Calculated properties

| compound | method | remark | result |
|---|---|---|---|
| amorphous Si69Zr17Ba14 oxide | r2SCAN with HSE06's shift | a learned potential made the glass | calculated E<sub>g</sub> (Tauc) 6.002 eV; optical constant n at 633 nm 1.637 |
| amorphous Al54Si28B18 oxide | r2SCAN with HSE06's shift | a learned potential made the glass | calculated E<sub>g</sub> (Tauc) 6.426 eV; optical constant n at 633 nm 1.551 |
| a-TaZrTiO<sub>x</sub> (Ta:Zr:Ti = 51:26:23) | r2SCAN with HSE06's shift | a learned potential made the glass | calculated E<sub>g</sub> (Tauc) 4.629 eV; optical constant n at 633 nm 2.129 |
| amorphous Si53Al47 oxynitride with 42% N | r2SCAN with HSE06's shift | a learned potential made the glass | calculated E<sub>g</sub> (Tauc) 5.229 eV; optical constant n at 633 nm 1.789 |
| amorphous Si52B34Mg14 oxide | r2SCAN with HSE06's shift | a learned potential made the glass | calculated E<sub>g</sub> (Tauc) 6.979 eV; optical constant n at 633 nm 1.507 |
| a-Al-B-Si-O-N (cation ratio Al:B:Si = 78:13:9, N/(N+O) = 0.1) | r2SCAN with HSE06's shift | a learned potential made the glass | calculated E<sub>g</sub> (Tauc) 5.705 eV; optical constant n at 633 nm 1.686 |
| a-Ge–Sb–Te–Se (14 at.% Ge, 16 at.% Sb, 17 at.% Te and 53 at.% Se) | r2SCAN with HSE06's shift | a learned potential made the glass; this method failed a lab check: Tauc gap, between like materials | calculated E<sub>g</sub> (Tauc) 1.167 eV |
| a-ZrLaTeO<sub>x</sub> (Zr:La:Te = 35:13:52) | r2SCAN with HSE06's shift | a learned potential made the glass | calculated E<sub>g</sub> (Tauc) 3.825 eV; optical constant n at 633 nm 2.129 |
| a-Sb–Te (31 at.% Sb and 69 at.% Te) | r2SCAN with HSE06's shift | a learned potential made the glass; this method failed a lab check: Tauc gap, between like materials | calculated E<sub>g</sub> (Tauc) 0.604 eV |
| a-BSiMgPO<sub>x</sub> (B:Si:Mg:P = 30:26:24:20) | r2SCAN with HSE06's shift | a learned potential made the glass | calculated E<sub>g</sub> (Tauc) 7.295 eV; optical constant n at 633 nm 1.504 |
| amorphous Ta69Ba18Bi13 oxide | r2SCAN with HSE06's shift | a learned potential made the glass | calculated E<sub>g</sub> (Tauc) 4.558 eV; optical constant n at 633 nm 2.057 |
| a-Ge–Si–Te–Se (31 at.% Ge, 22 at.% Si, 30 at.% Te and 17 at.% Se) | r2SCAN with HSE06's shift | a learned potential made the glass; this method failed a lab check: Tauc gap, between like materials | calculated E<sub>g</sub> (Tauc) 0.965 eV |
| a-AlPKCaO<sub>x</sub> (Al:P:K:Ca = 65:22:8:5) | r2SCAN with HSE06's shift | a learned potential made the glass | calculated E<sub>g</sub> (Tauc) 6.156 eV; optical constant n at 633 nm 1.587 |
| amorphous Hf73Ti27 oxide | r2SCAN with HSE06's shift | a learned potential made the glass | calculated E<sub>g</sub> (Tauc) 4.277 eV; optical constant n at 633 nm 2.176 |
| amorphous aluminum boron oxide (Al<sub>0.7</sub>B<sub>0.3</sub>O<sub>1.5</sub>) | r2SCAN with HSE06's shift | a learned potential made the glass | calculated E<sub>g</sub> (Tauc) 6.245 eV; optical constant n at 633 nm 1.614 |
| a-Hf-Si-Al-O-N (cation ratio Hf:Si:Al = 54:25:21, N/(N+O) = 0.3) | r2SCAN with HSE06's shift | a learned potential made the glass | calculated E<sub>g</sub> (Tauc) 4.189 eV; optical constant n at 633 nm 2.087 |
| a-Ge–Si–Sb–Te (20 at.% Ge, 14 at.% Si, 20 at.% Sb and 46 at.% Te) | r2SCAN with HSE06's shift | a learned potential made the glass; this method failed a lab check: Tauc gap, between like materials | calculated E<sub>g</sub> (Tauc) 0.608 eV |
| amorphous Ta60Pb27Bi13 oxide | r2SCAN with HSE06's shift | a learned potential made the glass | calculated E<sub>g</sub> (Tauc) 4.032 eV; optical constant n at 633 nm 2.185 |
| a-Zr-Al-O-N (cation ratio Zr:Al = 65:35, N/(N+O) = 0.4) | r2SCAN with HSE06's shift | a learned potential made the glass | calculated E<sub>g</sub> (Tauc) 3.549 eV; optical constant n at 633 nm 2.327 |
| a-Al-B-O-N (cation ratio Al:B = 72:28, N/(N+O) = 0.36) | r2SCAN with HSE06's shift | a learned potential made the glass | calculated E<sub>g</sub> (Tauc) 5.101 eV; optical constant n at 633 nm 1.796 |
| a-Ge–Sb–Te (39 at.% Ge, 31 at.% Sb and 30 at.% Te) | r2SCAN with HSE06's shift | a learned potential made the glass; this method failed a lab check: Tauc gap, between like materials | calculated E<sub>g</sub> (Tauc) 0.251 eV |
| a-InZnWO<sub>x</sub> (In:Zn:W = 72:22:6) | r2SCAN with HSE06's shift | a learned potential made the glass | calculated E<sub>g</sub> (Tauc) 2.392 eV; optical constant n at 633 nm 2.127 |
| a-Si–As–Se (37 at.% Si, 33 at.% As and 30 at.% Se) | r2SCAN with HSE06's shift | a learned potential made the glass; this method failed a lab check: Tauc gap, between like materials | calculated E<sub>g</sub> (Tauc) 1.542 eV |
| a-SiMgO<sub>x</sub> (Si:Mg = 71:29) | r2SCAN with HSE06's shift | a learned potential made the glass | calculated E<sub>g</sub> (Tauc) 6.352 eV; optical constant n at 633 nm 1.537 |
| amorphous tantalum lanthanum oxide (La/(Ta+La) = 0.18) | r2SCAN with HSE06's shift | a learned potential made the glass | calculated E<sub>g</sub> (Tauc) 4.779 eV; optical constant n at 633 nm 2.092 |
| a-Ge–Si–Se (29 at.% Ge, 32 at.% Si and 39 at.% Se) | r2SCAN with HSE06's shift | a learned potential made the glass; this method failed a lab check: Tauc gap, between like materials | calculated E<sub>g</sub> (Tauc) 1.120 eV |
| a-Si-B-Zr-O-N (cation ratio Si:B:Zr = 86:7:7, N/(N+O) = 0.74) | r2SCAN with HSE06's shift | a learned potential made the glass | calculated E<sub>g</sub> (Tauc) 3.681 eV; optical constant n at 633 nm 1.966 |
| amorphous Hf67Si16Ti9Zr8 oxide | r2SCAN with HSE06's shift | a learned potential made the glass | calculated E<sub>g</sub> (Tauc) 4.298 eV; optical constant n at 633 nm 2.040 |
| a-Ge–As–Te (28 at.% Ge, 37 at.% As and 35 at.% Te) | r2SCAN with HSE06's shift | a learned potential made the glass; this method failed a lab check: Tauc gap, between like materials | calculated E<sub>g</sub> (Tauc) 0.534 eV |
| a-Sn–Ge–Te–Se (9 at.% Sn, 21 at.% Ge, 5 at.% Te and 65 at.% Se) | r2SCAN with HSE06's shift | a learned potential made the glass; this method failed a lab check: Tauc gap, between like materials | calculated E<sub>g</sub> (Tauc) 1.324 eV |
| a-ZrHfAlBaO<sub>x</sub> (Zr:Hf:Al:Ba = 72:14:7:7) | r2SCAN with HSE06's shift | a learned potential made the glass | calculated E<sub>g</sub> (Tauc) 5.198 eV; optical constant n at 633 nm 2.110 |
| a-AlHfSiO<sub>x</sub> (Al:Hf:Si = 38:37:25) | r2SCAN with HSE06's shift | a learned potential made the glass | calculated E<sub>g</sub> (Tauc) 6.076 eV; optical constant n at 633 nm 1.775 |